HSE06+D3(BJ) predicts that a near-interface O dangling bond back-bonded to two Hf for amorphous HfO2 on monolayer WSe2 (at a depth of 1.6 Å in amorphous HfO2 from interface 1) (remark: one site in one model; shallow levels aren't counted) has a q (stable for all EF in the 1L-WSe2 gap) of -1 e.